Computed values

When AsTe3 (P-3) is calculated with r2SCAN+rVV10, the cell volume per atom is 33.4 Å3/atom.

We ran r2SCAN on a (001)-oriented Ba1 H1 O2 Y1 surface (P4/mmm) and found that its ionization energy is 4.27 eV.